Relaxed structures from a DFT study of these cases:
- an O vacancy with added N near the interface of amorphous HfO2 on amorphous SiO2
- an O vacancy near the interface of amorphous HfO2 on amorphous SiO2

They can include metastable forms and reference structures, such as a clean host or a free molecule. Learned potentials proposed many of the starting structures, and made any amorphous part.

A periodic cell (Hf40NO149Si35, charge +3), relaxed in r2SCAN:
225
Lattice="11 0 0 0 11 0 0 0 24.3671" pbc="T T T"
O 6.96 3.46 0.111
Hf 8.071 7.344 0.128
Si 8.097 2.289 0.223
Hf 3.293 10.674 0.235
O 1.252 3.309 0.548
O 0.933 8.537 0.538
Hf 4.33 7.523 0.859
O 7.376 1.064 1.089
O 9.336 2.883 1.131
Hf 10.613 4.622 1.132
Hf 10.822 10.181 1.207
O 1.599 0.227 1.343
O 6.226 8.015 1.278
O 8.988 8.881 1.394
O 8.775 5.922 1.544
Hf 7.065 9.944 1.48
O 4.018 0.86 1.844
O 3.454 9.244 1.839
Hf 2.368 2.091 1.936
O 0.662 5.811 2.339
O 9.783 0.348 2.403
O 3.462 6.661 2.442
O 4.106 3.353 2.591
Hf 5.65 1.933 2.791
O 0.404 2.115 2.908
O 0.232 9.008 2.92
O 7.33 3.076 2.976
O 5.748 10.766 2.961
Hf 9.161 2.012 3.196
Hf 7.903 5.062 3.236
Hf 1.641 7.56 3.173
O 9.766 4.181 3.323
O 7.563 9.232 3.331
O 1.233 3.278 3.362
Hf 9.352 8.349 3.45
Hf 3.638 10.421 3.503
Hf 4.067 5.132 3.717
O 6 5.579 3.663
O 2.522 1.046 3.899
O 8.06 0.691 4.376
Hf 0.294 5.051 4.42
O 8.364 6.729 4.369
O 2.743 8.714 4.442
O 2.196 5.904 4.542
O 10.928 7.115 4.46
O 5.377 1.702 4.687
Hf 6.596 10.147 4.879
Hf 1.177 1.927 5.139
O 10.019 2.29 5.176
O 4.598 10.211 5.235
O 3.867 3.868 5.316
O 9.32 9.147 5.319
O 6.105 8.2 5.437
O 7.649 4.465 5.476
O 4.466 6.282 5.589
O 0.304 0.144 5.713
O 1.285 3.888 5.778
Hf 6.547 6.253 5.771
Hf 9.187 0.317 6.053
O 10.159 5.324 6.112
Hf 4.097 8.385 6.145
Hf 9.824 7.338 6.265
Hf 4.468 2.234 6.405
Hf 9.07 3.598 6.615
Hf 2.774 5.154 6.603
O 2.447 1.639 6.684
O 7.283 10.647 6.703
O 8.038 6.872 7.097
O 0.485 8.025 7.141
O 8.387 1.811 7.162
Hf 0.805 10.061 7.302
O 2.761 9.703 7.391
O 3.181 7.019 7.476
O 4.888 0.574 7.552
O 5.95 2.906 7.61
O 9.781 10.334 7.773
O 3.442 3.689 7.938
O 5.084 8.76 7.898
O 0.006 3.067 7.973
O 1.279 5.501 8.034
O 5.859 5.792 8.041
Hf 6.772 0.988 8.249
O 8.776 4.244 8.503
Hf 1.821 2.26 8.582
O 0.872 0.489 8.724
Hf 1.692 7.402 8.807
Hf 7.806 6.057 8.972
Hf 4.029 10.352 8.974
Hf 10.817 4.637 9.23
O 9.81 6.514 9.208
Hf 5.12 4.02 9.269
Hf 4.916 7.365 9.326
O 3.336 1.281 9.521
O 0.45 8.954 9.553
O 6.072 10.47 9.611
O 8.423 1.136 9.666
O 3.222 8.486 9.7
O 6.927 7.612 9.824
Hf 10.078 10.85 9.752
O 3.81 5.784 9.913
O 5.973 2.224 10.057
O 6.862 4.666 10.21
O 1.374 3.542 10.274
O 1.074 6.287 10.505
Hf 7.971 2.945 10.583
O 9.074 9.283 10.634
O 9.837 3.732 10.888
Hf 10.419 7.695 10.871
O 3.982 3.638 11.011
Hf 7.081 9.357 10.982
O 10.822 0.936 11.163
O 3.877 10.579 11.273
Hf 4.169 1.671 11.422
O 5.122 8.336 11.355
Hf 2.591 5.07 11.455
Hf 0.248 2.645 11.939
O 8.996 6.607 11.861
O 7.353 10.886 12.202
O 2.351 1.899 12.35
Si 4.151 9.326 12.261
O 7.874 2.434 12.439
O 0.305 8.008 12.566
O 5.441 1.579 12.903
N 7.23 8.275 12.935
O 1.056 4.382 12.975
O 3.502 5.93 12.969
Si 7.001 1.215 13.071
O 2.9 8.692 13.059
Si 8.375 7.005 13.283
O 5.135 9.813 13.487
O 0.316 1.937 13.804
Si 1.845 1.451 13.87
O 1.995 10.882 14.027
O 7.713 5.804 14.114
Si 0.028 7.685 14.112
O 9.668 4.151 14.235
Si 6.122 8.745 14.186
Si 4.33 6.042 14.341
O 9.398 7.806 14.277
Si 0.249 4.602 14.422
O 5.376 7.325 14.363
Si 2.296 9.372 14.427
O 7.44 0.944 14.59
O 5.074 4.621 14.575
O 0.374 6.202 14.602
O 2.795 2.216 14.901
O 0.928 8.703 14.961
Si 8.407 4.721 15.121
O 7.055 9.421 15.315
O 3.375 9.307 15.626
O 7.219 3.778 15.714
O 3.49 6.341 15.706
O 0.724 3.963 15.819
Si 7.654 10.903 15.786
Si 5.606 3.923 15.955
O 4.937 2.482 16.283
O 9.19 10.96 16.283
Si 3.384 2.042 16.4
O 9.126 5.425 16.379
O 0.29 1.51 16.847
O 3.074 0.552 16.909
O 6.759 0.317 17.047
Si 0.891 3.018 17.124
Si 3.328 9.984 17.1
O 5.093 4.878 17.18
Si 4.227 6.261 17.169
O 2.492 2.978 17.379
O 5.337 7.421 17.374
Si 10.015 0.71 17.473
O 4.717 9.886 17.849
Si 8.926 5.73 17.949
O 2.311 9.133 18.021
O 7.636 6.617 18.144
Si 6.146 10.43 18.234
O 9.154 1.838 18.289
O 3.12 6.541 18.312
O 0.144 3.546 18.466
O 10.206 6.546 18.474
Si 6.455 7.58 18.54
O 7.02 9.1 18.545
O 10.397 10.596 18.587
O 8.683 4.373 18.786
Si 2.579 7.901 19.049
Si 9.687 3.155 19.085
O 6.026 0.353 19.528
O 1.211 7.554 19.767
Si 10.661 7.213 19.86
O 5.896 7.142 20.002
Si 9.918 10.194 20.081
O 3.615 8.379 20.221
O 9.863 8.586 20.206
O 8.469 10.795 20.466
Si 7.069 0.546 20.72
O 9.717 2.928 20.707
O 7.254 2.126 20.911
Si 4.725 7.537 21.043
O 10.425 6.148 21.078
O 10.986 10.842 21.127
Si 8.439 2.871 21.701
O 3.978 6.235 21.655
O 6.361 10.959 22.047
O 7.885 4.32 22.162
O 5.423 8.45 22.224
Si 0.441 0.278 22.592
O 0.995 1.817 22.615
Si 10.68 6.539 22.622
O 1.068 7.44 22.553
O 2.617 4.056 22.706
O 5.227 4.188 22.681
Si 3.891 5.099 22.814
Si 6.131 9.695 22.974
O 1.744 10.231 22.987
O 8.685 2.026 23.095
O 9.474 7.436 23.182
Si 6.693 4.526 23.251
Si 1.968 2.793 23.481
Si 1.663 8.581 23.483
O 10.786 5.307 23.687
O 6.779 6.038 23.78
O 3.26 8.572 23.788
O 7.471 9.26 23.777
O 10.414 10.929 23.767
O 3.064 1.781 24.167
O 3.891 5.872 24.235
O 5.282 10.25 24.292

A periodic cell (Hf40NO149Si35, charge -1), relaxed in r2SCAN:
225
Lattice="11 0 0 0 11 0 0 0 24.3671" pbc="T T T"
O 7.024 3.667 0.089
Si 7.964 2.337 0.185
Hf 7.998 7.349 0.165
Hf 3.293 10.774 0.205
O 1.164 3.278 0.572
O 0.767 8.732 0.592
O 6.989 1.232 0.922
Hf 4.278 7.602 0.896
O 9.287 2.768 1.063
Hf 10.527 4.622 1.146
O 6.195 8.016 1.213
O 1.612 0.262 1.281
O 8.662 5.779 1.449
Hf 10.793 10.4 1.429
O 8.976 8.667 1.461
Hf 7.243 10.079 1.512
O 3.474 9.315 1.826
O 3.948 0.913 1.853
O 8.974 0.133 2.002
Hf 2.182 2.109 2.082
O 0.573 5.87 2.297
O 4.102 3.378 2.512
O 3.369 6.72 2.46
Hf 5.612 1.961 2.698
O 0.121 1.373 2.909
O 5.799 10.811 2.924
O 7.34 3 2.959
O 0.146 9.112 3.036
Hf 9.208 1.888 3.127
O 9.761 4.119 3.217
Hf 7.834 4.971 3.198
Hf 1.545 7.596 3.248
O 1.462 3.459 3.423
O 7.505 9.161 3.354
Hf 9.283 8.275 3.521
Hf 3.678 10.472 3.473
O 5.91 5.494 3.594
Hf 3.951 5.092 3.659
O 2.512 1.031 3.922
O 8.271 6.641 4.293
O 8.158 0.597 4.383
Hf 0.318 4.965 4.366
O 2.705 8.79 4.407
O 10.867 7.073 4.48
O 5.35 1.713 4.633
O 2.133 5.974 4.587
Hf 6.614 10.129 4.88
Hf 1.105 1.986 5.035
O 9.972 2.372 5.185
O 4.623 10.231 5.202
O 3.877 3.896 5.312
O 7.562 4.416 5.429
O 6.073 8.194 5.428
O 9.264 9.045 5.415
O 4.402 6.327 5.536
O 0.26 0.183 5.701
Hf 6.479 6.236 5.722
O 1.266 3.891 5.841
Hf 9.181 0.327 6.102
O 10.126 5.256 6.072
Hf 4.038 8.43 6.096
Hf 4.458 2.217 6.359
Hf 9.849 7.255 6.396
O 2.419 1.671 6.631
Hf 8.969 3.62 6.588
Hf 2.768 5.172 6.577
O 7.275 10.638 6.716
O 7.978 6.8 7.029
O 0.559 8.086 7.087
O 8.361 1.817 7.17
O 2.77 9.82 7.278
Hf 0.835 10.116 7.264
O 3.17 7.046 7.496
O 4.885 0.597 7.562
O 5.936 2.896 7.596
O 4.986 8.863 7.81
O 9.796 10.377 7.803
O 3.432 3.69 7.917
O 1.313 5.489 8.024
O 5.751 5.726 7.976
O 0.005 3.045 8.067
Hf 6.761 0.937 8.295
Hf 1.849 2.287 8.539
O 8.765 4.265 8.534
O 0.938 0.493 8.732
O 9.957 6.607 8.766
Hf 1.583 7.415 8.817
Hf 7.811 6.13 8.998
Hf 4.046 10.359 8.975
Hf 4.721 7.354 9.132
Hf 5.111 4.014 9.209
Hf 10.839 4.674 9.197
O 6.678 7.769 9.282
O 3.364 1.329 9.521
O 8.467 1.239 9.646
O 3.078 8.547 9.597
O 0.376 8.982 9.57
O 6.13 10.454 9.648
Hf 10.111 10.951 9.746
O 3.692 5.789 9.897
O 5.997 2.245 10.057
O 6.817 4.704 10.162
O 1.412 3.613 10.312
Hf 8.01 3.037 10.486
O 0.955 6.321 10.522
O 9.066 9.492 10.642
Hf 10.215 7.717 10.733
O 8.385 6.971 10.766
Hf 7.14 8.877 10.84
O 9.852 3.874 10.928
O 4.014 3.66 11.026
O 10.859 1.077 11.152
O 5.027 8.274 11.18
O 3.88 10.58 11.27
Hf 4.216 1.673 11.396
Hf 2.673 5.109 11.493
Hf 0.282 2.766 11.944
Si 4.122 9.234 12.166
O 7.944 2.425 12.336
O 2.417 1.936 12.355
O 10.497 7.656 12.631
O 7.218 10.822 12.584
N 7.321 8.272 12.831
O 5.46 1.692 12.938
O 3.805 5.93 12.945
O 2.754 8.658 12.88
Si 7.02 1.383 13.124
O 1.141 4.458 13.076
O 5.055 9.652 13.454
Si 6.672 9.613 13.586
Si 1.874 1.423 13.828
O 0.384 1.994 13.803
O 7.976 5.507 13.857
O 1.865 10.838 13.89
Si 7.574 7.08 13.981
Si 10.504 7.569 14.23
Si 2.04 9.288 14.228
Si 4.655 5.925 14.326
O 9.808 3.906 14.406
Si 0.311 4.599 14.515
O 6.006 6.859 14.542
O 5.067 4.362 14.581
O 7.518 1.347 14.673
O 0.165 6.187 14.725
O 0.595 8.702 14.674
O 8.952 7.659 14.777
O 2.85 2.068 14.93
Si 8.503 4.59 15.098
O 7.214 9.847 15.091
O 3.058 9.204 15.479
O 3.73 6.343 15.62
Si 7.822 0.198 15.761
O 7.272 3.754 15.777
O 0.912 4.048 15.919
Si 5.655 3.784 15.976
O 9.386 0.168 16.178
O 5.015 2.329 16.341
Si 3.442 1.928 16.422
O 9.129 5.373 16.377
O 3.071 0.457 16.95
O 0.451 1.577 16.901
Si 3.395 9.883 16.892
Si 4.275 6.163 17.139
O 7.075 0.383 17.171
Si 1.044 3.072 17.199
O 5.131 4.773 17.177
O 4.965 9.875 17.192
O 2.644 2.934 17.423
Si 10.147 0.799 17.464
O 5.304 7.324 17.574
Si 8.995 5.746 17.928
O 2.572 9.057 18.002
O 7.686 6.6 18.149
Si 6.198 10.374 18.06
O 3.071 6.395 18.215
O 9.274 1.924 18.257
O 10.27 6.593 18.439
O 6.989 9.042 18.534
O 0.286 3.567 18.564
Si 6.495 7.509 18.634
O 10.467 10.662 18.579
O 8.81 4.423 18.828
Si 2.694 7.791 18.997
Si 9.791 3.193 19.125
O 5.866 0.195 19.412
O 1.298 7.571 19.73
Si 10.738 7.245 19.84
Si 9.901 10.238 20.049
O 6.062 7.074 20.142
O 3.772 8.248 20.13
O 9.947 8.629 20.151
O 8.384 10.746 20.255
Si 6.969 0.458 20.565
O 7.192 2.042 20.725
O 9.669 2.89 20.724
O 10.474 6.2 21.061
Si 4.811 7.475 21.103
O 10.809 10.927 21.205
Si 8.303 2.815 21.613
O 3.987 6.207 21.678
O 6.353 10.884 21.931
O 7.726 4.275 21.986
O 5.407 8.44 22.278
O 0.912 1.879 22.616
Si 10.606 6.587 22.641
O 0.963 7.536 22.629
Si 0.352 0.339 22.666
O 5.154 4.159 22.731
O 2.539 4.11 22.761
Si 3.844 5.108 22.88
O 8.475 2.007 23.026
Si 6.131 9.714 22.99
O 1.663 10.293 22.957
O 9.344 7.436 23.117
Si 6.649 4.595 23.167
Si 1.914 2.807 23.514
O 6.736 6.131 23.57
Si 1.538 8.694 23.564
O 10.725 5.34 23.681
O 3.139 8.619 23.831
O 7.483 9.346 23.807
O 10.392 0.026 23.897
O 3.053 1.799 24.071
O 5.227 10.307 24.207
O 3.865 5.919 24.267

A periodic cell (Hf40NO149Si35, charge -1), relaxed in r2SCAN:
225
Lattice="11 0 0 0 11 0 0 0 24.3671" pbc="T T T"
O 7.042 3.702 0.078
Si 7.99 2.378 0.198
Hf 8.044 7.356 0.184
Hf 3.333 10.777 0.224
O 1.224 3.268 0.572
O 0.828 8.75 0.616
O 7.011 1.268 0.924
Hf 4.335 7.609 0.909
O 9.305 2.799 1.092
Hf 10.591 4.607 1.169
O 6.249 8.012 1.23
O 1.657 0.289 1.262
O 9.04 8.721 1.419
Hf 10.827 10.44 1.429
O 8.718 5.832 1.519
Hf 7.257 10.095 1.492
O 3.992 0.91 1.874
O 3.474 9.302 1.868
O 8.989 0.152 1.992
Hf 2.235 2.111 2.089
O 0.655 5.858 2.286
O 4.145 3.39 2.532
O 3.443 6.716 2.474
Hf 5.647 1.968 2.717
O 0.138 1.343 2.893
O 5.84 10.809 2.94
O 7.372 3.02 2.987
O 0.193 9.149 3.027
Hf 9.227 1.882 3.134
O 9.814 4.116 3.241
Hf 1.618 7.633 3.22
Hf 7.902 4.979 3.262
O 7.527 9.128 3.306
O 1.478 3.434 3.419
Hf 9.328 8.287 3.428
Hf 3.73 10.462 3.507
Hf 4.015 5.104 3.694
O 5.982 5.508 3.652
O 2.53 1.002 3.923
Hf 0.383 4.98 4.346
O 8.172 0.589 4.38
O 8.359 6.672 4.361
O 10.918 7.1 4.402
O 2.755 8.765 4.442
O 5.34 1.709 4.639
O 2.188 5.979 4.582
Hf 6.676 10.083 4.87
Hf 1.12 1.957 5.026
O 10.004 2.312 5.176
O 4.688 10.177 5.221
O 3.87 3.886 5.319
O 9.263 9.098 5.32
O 7.656 4.428 5.465
O 6.147 8.157 5.457
O 4.474 6.283 5.587
O 0.29 0.15 5.731
O 1.273 3.873 5.828
Hf 6.536 6.213 5.768
O 10.181 5.295 6.038
Hf 9.201 0.323 6.101
Hf 4.108 8.373 6.142
Hf 9.83 7.297 6.227
Hf 4.456 2.216 6.367
O 2.427 1.653 6.626
Hf 9.099 3.599 6.613
Hf 2.748 5.154 6.597
O 7.292 10.634 6.713
O 8.061 6.819 7.086
O 0.461 8.028 7.125
O 8.371 1.82 7.159
O 2.777 9.731 7.326
Hf 0.825 10.065 7.295
O 3.108 7.032 7.418
O 4.88 0.565 7.525
O 5.924 2.893 7.607
O 9.782 10.306 7.789
O 3.435 3.695 7.936
O 5.076 8.729 7.887
O 10.986 3.054 7.996
O 1.261 5.484 8.048
O 5.86 5.78 8.043
Hf 6.752 0.95 8.263
Hf 1.825 2.252 8.518
O 8.792 4.255 8.502
O 0.868 0.486 8.72
Hf 1.665 7.402 8.806
Hf 7.809 6.066 8.979
Hf 4.042 10.342 8.968
Hf 5.121 4.021 9.244
Hf 10.817 4.627 9.248
O 9.817 6.504 9.246
Hf 4.913 7.389 9.364
O 3.332 1.283 9.492
O 3.174 8.486 9.636
O 0.441 8.946 9.557
O 6.042 10.466 9.6
O 8.442 1.15 9.653
O 6.943 7.624 9.812
Hf 10.062 10.818 9.759
O 3.817 5.783 9.909
O 5.968 2.223 10.062
O 6.87 4.655 10.199
O 1.388 3.526 10.268
O 1.091 6.271 10.521
Hf 7.963 2.931 10.598
O 9.088 9.265 10.671
O 9.846 3.688 10.898
Hf 10.43 7.678 10.927
O 3.987 3.634 11.006
Hf 7.095 9.307 11.132
O 10.828 0.888 11.184
O 5.069 8.337 11.271
O 3.843 10.589 11.273
Hf 4.203 1.657 11.39
Hf 2.608 5.067 11.46
Hf 0.281 2.612 11.901
O 9.094 6.555 11.923
O 7.327 0.013 12.077
Si 4.171 9.314 12.218
O 2.376 1.876 12.341
O 7.816 2.525 12.477
O 0.369 7.971 12.599
O 5.406 1.604 12.934
N 7.312 8.25 12.906
Si 6.979 1.239 13.046
O 1.071 4.341 12.962
O 3.505 5.912 12.999
O 2.924 8.694 13.04
Si 8.4 7.058 13.3
O 5.209 9.769 13.403
Si 1.861 1.432 13.847
O 0.337 1.929 13.792
O 1.976 10.864 14.034
O 7.722 5.83 14.139
Si 0.08 7.613 14.143
Si 6.218 8.677 14.097
O 9.695 4.175 14.268
Si 0.288 4.58 14.417
Si 4.346 6.072 14.369
O 5.344 7.35 14.437
O 9.489 7.706 14.357
Si 2.31 9.351 14.4
O 7.438 0.923 14.566
O 5.088 4.636 14.602
O 0.536 6.152 14.631
O 2.811 2.181 14.899
O 0.979 8.658 14.982
Si 8.429 4.769 15.125
O 6.999 9.41 15.342
O 3.402 9.314 15.59
O 3.477 6.29 15.749
Si 7.636 10.863 15.749
O 7.25 3.811 15.75
O 0.736 3.901 15.818
Si 5.632 3.932 15.96
O 4.961 2.482 16.279
O 9.188 10.926 16.272
Si 3.414 2.025 16.386
O 9.153 5.452 16.407
O 3.121 0.539 16.922
O 0.302 1.456 16.858
O 6.817 0.325 17.067
Si 0.906 2.967 17.116
Si 3.367 9.963 17.061
O 5.103 4.849 17.217
Si 4.225 6.228 17.19
O 2.508 2.938 17.381
O 5.339 7.377 17.44
Si 10 0.678 17.46
O 4.764 9.847 17.786
Si 8.957 5.74 17.971
O 2.356 9.117 18.002
O 7.657 6.599 18.219
Si 6.175 10.407 18.207
O 9.148 1.832 18.254
O 3.121 6.517 18.346
O 0.168 3.493 18.47
O 10.23 6.555 18.525
Si 6.464 7.56 18.585
O 7.037 9.078 18.558
O 10.387 10.609 18.624
O 8.722 4.368 18.787
Si 9.697 3.128 19.071
Si 2.611 7.903 19.055
O 5.982 0.297 19.522
O 1.238 7.601 19.789
Si 10.692 7.235 19.907
O 5.919 7.147 20.061
Si 9.902 10.216 20.123
O 3.657 8.401 20.206
O 9.886 8.606 20.24
O 8.425 10.778 20.447
Si 7.027 0.533 20.707
O 9.69 2.888 20.69
O 7.218 2.12 20.823
O 10.485 6.176 21.123
Si 4.738 7.571 21.087
O 10.901 10.898 21.206
Si 8.377 2.878 21.649
O 3.953 6.289 21.691
O 7.828 4.349 22.019
O 6.347 10.986 22.056
O 5.421 8.507 22.245
O 0.986 1.877 22.612
Si 0.421 0.339 22.666
O 5.212 4.236 22.663
Si 10.657 6.58 22.687
O 1.023 7.514 22.671
O 2.6 4.123 22.772
Si 3.884 5.154 22.866
Si 6.153 9.731 23.021
O 1.725 10.29 22.975
O 8.56 2.066 23.058
Si 6.697 4.645 23.155
O 9.413 7.449 23.168
Si 1.986 2.808 23.513
O 6.773 6.176 23.574
Si 1.591 8.693 23.586
O 10.763 5.325 23.715
O 7.519 9.339 23.797
O 10.446 0.042 23.889
O 3.195 8.625 23.851
O 3.13 1.798 24.065
O 3.93 5.932 24.273
O 5.284 10.26 24.303

A periodic cell (Hf40NO149Si35, net moment 1 μB), relaxed in r2SCAN:
225
Lattice="11 0 0 0 11 0 0 0 24.3671" pbc="T T T"
O 7.039 3.638 0.114
Hf 7.989 7.355 0.138
Si 8.013 2.324 0.184
Hf 3.242 10.728 0.251
O 0.779 8.601 0.499
O 1.146 3.298 0.575
O 7.056 1.186 0.907
Hf 4.289 7.565 0.929
O 9.332 2.774 1.056
Hf 10.549 4.664 1.123
O 6.204 8.035 1.242
O 1.504 0.233 1.339
O 8.675 5.744 1.333
Hf 10.77 10.203 1.268
O 9.01 8.656 1.455
Hf 7.322 10.084 1.534
O 3.426 9.272 1.848
O 3.921 0.853 1.866
O 9.119 0.153 2.005
Hf 2.205 2.137 2.079
O 0.547 5.931 2.317
O 4.17 3.3 2.414
O 3.354 6.689 2.485
Hf 5.653 1.906 2.634
O 7.387 2.928 2.904
O 5.818 10.784 2.88
Hf 7.779 4.915 3.029
O 0.181 9.077 3.005
O 0.266 1.729 3.053
Hf 9.288 1.923 3.121
O 9.772 4.164 3.198
Hf 1.588 7.592 3.282
O 1.797 3.713 3.377
O 5.838 5.421 3.443
O 7.615 9.251 3.39
Hf 3.654 10.473 3.49
Hf 3.808 4.943 3.587
Hf 9.343 8.277 3.576
O 2.571 1.088 3.958
O 8.185 6.643 4.061
O 8.229 0.626 4.385
Hf 0.316 5.013 4.363
O 2.701 8.818 4.45
O 5.433 1.689 4.597
O 2.147 6.025 4.65
O 10.869 7.07 4.555
Hf 6.63 10.224 4.856
Hf 1.122 2.039 5.037
O 9.961 2.427 5.224
O 4.633 10.27 5.192
O 3.909 3.917 5.33
O 7.512 4.412 5.253
O 6.093 8.281 5.338
Hf 6.518 6.322 5.401
O 9.303 8.962 5.5
O 4.482 6.344 5.602
O 0.28 0.229 5.661
O 1.269 3.922 5.826
Hf 9.214 0.396 6.126
O 10.094 5.247 6.073
Hf 4.078 8.444 6.093
Hf 4.484 2.199 6.287
Hf 8.846 3.683 6.503
Hf 9.847 7.226 6.542
O 2.461 1.699 6.633
Hf 2.786 5.212 6.602
O 7.327 10.646 6.71
O 7.864 6.621 6.944
O 8.364 1.854 7.179
O 0.585 8.088 7.196
O 2.828 9.875 7.181
Hf 0.891 10.1 7.173
O 4.924 0.615 7.524
O 5.972 2.885 7.542
O 3.173 7.077 7.536
O 4.98 8.883 7.821
O 9.884 10.408 7.795
O 3.427 3.731 7.953
O 1.272 5.524 8.018
O 0.05 2.989 8.11
Hf 6.797 0.928 8.275
O 5.583 5.689 8.351
Hf 1.87 2.279 8.537
O 8.761 4.248 8.496
O 1.089 0.388 8.724
O 9.816 6.63 8.7
Hf 3.991 10.424 8.905
Hf 7.691 6.061 9.007
Hf 1.611 7.384 8.971
Hf 4.666 7.392 9.147
Hf 5.155 3.865 9.186
Hf 10.803 4.665 9.155
O 6.671 7.817 9.2
O 3.448 1.405 9.534
O 8.505 1.132 9.625
O 3.052 8.715 9.585
O 6.113 10.441 9.634
O 0.329 8.916 9.711
Hf 10.204 10.841 9.75
O 3.243 6.182 10.042
O 6.047 2.153 10.051
O 6.873 4.561 10.189
O 1.42 3.614 10.329
Hf 8.083 2.943 10.457
O 0.697 6.238 10.534
O 8.992 9.467 10.641
Hf 10.094 7.63 10.736
Hf 7.062 8.957 10.71
O 8.258 6.901 10.778
O 9.861 3.846 10.903
O 4.036 3.754 10.967
O 10.917 1.062 11.095
O 5.042 8.288 11.23
O 3.914 10.639 11.321
Hf 4.222 1.721 11.418
Hf 2.59 5.093 11.523
Hf 0.28 2.75 11.919
Si 4.096 9.266 12.174
O 8.046 2.36 12.327
O 2.44 1.99 12.382
O 10.384 7.677 12.637
O 7.218 10.798 12.614
O 5.516 1.732 12.921
N 7.245 8.247 12.87
O 2.737 8.673 12.879
O 3.741 5.885 12.995
Si 7.066 1.391 13.123
O 1.073 4.466 13.083
O 5.033 9.628 13.493
Si 6.624 9.67 13.645
Si 1.871 1.444 13.839
O 0.373 1.988 13.787
O 7.927 5.463 13.931
O 1.877 10.856 13.885
Si 7.537 7.017 14.053
Si 10.473 7.581 14.222
Si 2.022 9.305 14.231
Si 4.599 5.89 14.353
O 9.781 3.874 14.466
Si 0.27 4.599 14.53
O 5.943 6.893 14.475
O 5.095 4.363 14.63
O 0.568 8.712 14.649
O 7.519 1.345 14.681
O 0.091 6.191 14.725
O 8.89 7.697 14.748
O 2.841 2.08 14.95
O 7.224 9.85 15.118
Si 8.484 4.545 15.166
O 3.027 9.203 15.49
O 3.724 6.324 15.666
Si 7.837 0.216 15.784
O 7.268 3.707 15.853
O 0.915 4.081 15.924
Si 5.648 3.763 16.034
O 9.403 0.186 16.164
Si 3.422 1.923 16.447
O 5 2.31 16.372
O 9.091 5.402 16.393
O 0.454 1.608 16.884
Si 3.39 9.883 16.902
O 3.039 0.451 16.962
O 7.091 0.388 17.187
Si 1.043 3.101 17.204
O 5.131 4.761 17.225
Si 4.276 6.151 17.186
O 4.969 9.904 17.171
O 2.64 2.949 17.436
Si 10.165 0.814 17.454
O 5.311 7.325 17.572
Si 8.984 5.754 17.954
O 2.601 9.044 18.022
Si 6.19 10.39 18.071
O 7.688 6.622 18.185
O 9.29 1.927 18.261
O 3.085 6.385 18.266
O 10.275 6.594 18.418
O 10.485 10.651 18.537
O 0.283 3.591 18.565
O 6.963 9.053 18.558
Si 6.483 7.517 18.659
O 8.8 4.421 18.834
Si 2.696 7.788 19.031
Si 9.796 3.201 19.132
O 5.872 0.223 19.416
O 1.283 7.58 19.723
Si 10.725 7.251 19.823
Si 9.92 10.241 20.011
O 9.927 8.633 20.121
O 6.039 7.061 20.151
O 3.754 8.241 20.182
O 8.416 10.782 20.229
Si 6.992 0.473 20.56
O 7.209 2.057 20.733
O 9.687 2.902 20.73
O 10.432 6.197 21.03
Si 4.809 7.464 21.137
O 10.881 10.916 21.131
Si 8.324 2.822 21.62
O 3.999 6.193 21.724
O 6.396 10.877 21.92
O 7.745 4.276 22.018
O 5.435 8.433 22.29
O 0.982 7.517 22.523
Si 0.383 0.298 22.611
O 0.925 1.844 22.624
Si 10.61 6.588 22.605
O 2.556 4.075 22.776
O 5.167 4.129 22.756
Si 3.857 5.078 22.912
O 1.695 10.256 22.947
O 8.511 2.005 23.026
Si 6.114 9.736 22.994
O 9.357 7.444 23.11
Si 6.657 4.575 23.193
Si 1.898 2.793 23.534
Si 1.587 8.627 23.49
O 10.767 5.354 23.65
O 6.721 6.115 23.593
O 3.167 8.557 23.831
O 7.459 9.371 23.839
O 10.374 10.925 23.785
O 5.151 10.351 24.142
O 2.999 1.784 24.167
O 3.879 5.874 24.31
